Calculated properties

terbium cobalt germanide TbCo6Ge6 (space group P6/mmm); r²SCAN (remark: 4f moments left out); volume dependence of the magnetic moment, ∂ln m/∂ln V 7.69; B 142 GPa
francium cerium fluoride Fr5Ce2F12 (space group C2/m); r²SCAN+U; calculated E_gap with SO coupling 0.00 eV